{"compound": "MoLa2O6", "space_group": "I4_1/acd, No. 142", "system": "Zr(La), under the most favorable growth conditions for the defect", "method": "r2SCAN with HSE06 band edges", "remark": "further charges may be stable", "formation energy with Fermi level in mid gap [eV]": 0.02}
{"compound": "SnGa3Y4", "space_group": "Imm2, No. 44", "method": "DFT-r2SCAN", "resistivity times mean free path along worst axis [×10⁻¹⁶ Ω m²]": 64.8, "spin polarisation of current [%]": 0.0}
{"compound": "In2O3", "space_group": "Pbcn", "system": "N on O's site, site 8d at 0.15 0.39 0.4", "method": "r2SCAN with HSE06 band edges", "emission width at 300 K (hole capture at charge -1) [eV]": 0.53}
{"compound": "Pb4V2O4(Se2O5)(SeO3)4", "space_group": "Fdd2", "system": "on the r2SCAN structure", "method": "G₀W₀@r2SCAN, plus r2SCAN's shift by spin-orbit coupling", "computed band gap [eV]": 4.13}
{"compound": "NpPa2Na3N6", "space_group": "C2/m, No. 12", "method": "DFT-r2SCAN", "net magnetic moment [μB per atom]": 0.00}
{"compound": "Ir3Sm5", "space_group": "P4/ncc, No. 130", "method": "DFT-r2SCAN", "energy above hull [meV/atom]": 0.0, "formation energy with spin-orbit coupling [eV/atom]": -0.779}
{"compound": "RuUSi", "space_group": "Pnma, No. 62", "method": "DFT-r2SCAN", "energy above hull [meV/atom]": 20, "cohesive energy [eV/atom]": 6.15, "states at Fermi level [per eV per atom]": 0.78, "unenhanced Sommerfeld coefficient [mJ/(mol K²)]": 5.49, "density [g/cm³]": 11.5, "formation energy with spin-orbit coupling [eV/atom]": -0.690}
{"compound": "La2IrIn", "space_group": "Cmcm", "method": "DFT-r2SCAN", "field gradient Vzz (Ir) [×10²¹ V/m²]": -49.6, "field gradient's asymmetry (Ir)": 0.13}
{"compound": "Ga3Co2Sc2", "space_group": "C2/m, No. 12", "method": "DFT-r2SCAN", "remark": "The state that began with all its spins parallel has lost its moments, and lies 4.8 meV per spin above this order in r2SCAN, which is far less than parallel spins do in the model. So its spins don't follow the model, and none of these values can be relied on", "Curie Weiss temperature [K]": -125}
{"compound": "Ge2Sb2Se5", "space_group": "P-3m1, No. 164", "system": "holes in the valence band", "method": "HSE06 + spin-orbit coupling", "highest power factor over relaxation time (300 K) [×10¹⁰ W/(m K² s)]": 20, "highest power factor over relaxation time (600 K) [×10¹⁰ W/(m K² s)]": 56, "highest power factor over relaxation time (900 K) [×10¹⁰ W/(m K² s)]": 83}
{"compound": "LaBi6O20P4", "space_group": "P-1, No. 2", "method": "DFT-r2SCAN", "volume [Å³ per atom]": 13.9}
{"compound": "MoTlCsCl6", "space_group": "P312, No. 149", "method": "r2SCAN + spin-orbit coupling", "orbital moments (spins along c, Tl) [μB]": 0.005, "orbital moments (spins along [1 −1 0], Tl) [μB]": 0.003}
{"compound": "Hf2Ga on top of In2AsP(001)", "method": "DFT-r2SCAN", "interface energy [J/m²]": -0.15}
{"compound": "GaMnIr2", "space_group": "P4/mmm, No. 123", "system": "Mössbauer signal from 193Ir nuclei", "method": "DFT-r2SCAN", "quadrupole splitting (Ir) [mm/s]": -0.22, "field gradient Vzz (Ir) [×10²¹ V/m²]": -1.35, "field gradient's asymmetry (Ir)": 0.48}
{"compound": "WS2 on BiTeBr", "method": "r2SCAN+rVV10 with HSE06 band edges", "electron barrier from the lower sheet into the upper [eV]": 1.857}
{"compound": "Pt4MnW", "space_group": "P4/mmm, No. 123", "method": "r2SCAN + spin-orbit coupling", "orbital moments (spins along c, Mn) [μB]": 0.038, "orbital moments (spins along a, Mn) [μB]": 0.034}
{"compound": "Ag3SbS4", "space_group": "Pmn2_1, No. 31", "method": "HSE06 + spin-orbit coupling", "undoped carriers of each sign (600 K) [per cm³]": 2.4e+14}
{"compound": "ZnKB3O6", "space_group": "P-1, No. 2", "system": "300 K", "method": "DFT-r2SCAN", "lattice thermal conductivity [W/(m K)]": 2.7, "isotopically pure lattice thermal conductivity [W/(m K)]": 2.8, "lattice thermal conductivity in 100 nm grains [W/(m K)]": 2.1, "lattice thermal diffusivity [mm²/s]": 1.4, "heat capacity weighted anharmonic linewidth percent of frequency": 2.4}
{"compound": "orthorhombic barium titanate (100) grown on orthorhombic barium zinc oxysulfide (010)", "method": "r2SCAN+rVV10", "interface dipole [eV]": 0.37}
{"compound": "BaNaP3O9", "space_group": "P2_12_12_1, No. 19", "system": "N(O), 4a site (0.08, 0.4, 0.78), most favorable growth conditions for the defect", "method": "r2SCAN with HSE06 band edges", "formation energy with Fermi level in mid gap [eV]": 1.08}
{"compound": "Ni3Fe7", "space_group": "C2/m, No. 12", "method": "r2SCAN + spin-orbit coupling", "magnetic anisotropy constant [MJ/m³]": 0.63, "magnetic anisotropy energy [meV per magnetic atom]": 0.046, "magnetic anisotropy field [T]": 0.72, "magnetic hardness parameter": 0.40, "bound on the energy product [kJ/m³]": 858}
{"compound": "AcMnRbBr6", "space_group": "P-31c, No. 163", "method": "r2SCAN + spin-orbit coupling", "orbital moments (spins along c, Mn) [μB]": 0.012, "orbital moments (spins along [1 −1 0], Mn) [μB]": 0.012}
{"compound": "Ca3Pt8Au", "space_group": "R3m", "system": "197Au Mössbauer spectrum", "method": "DFT-r2SCAN", "quadrupole splitting (Au) [mm/s]": -0.12, "field gradient Vzz (Au) [×10²¹ V/m²]": -1.18, "field gradient's asymmetry (Au)": 0.00}
{"compound": "InAuAgTi", "space_group": "I-4m2, No. 119", "method": "DFT-r2SCAN", "field gradient Vzz (Au) [×10²¹ V/m²]": -1.50, "field gradient's asymmetry (Au)": 0.00, "quadrupole coupling size (Au) [MHz]": 19.9, "highest NQR line (Au) [MHz]": 9.94}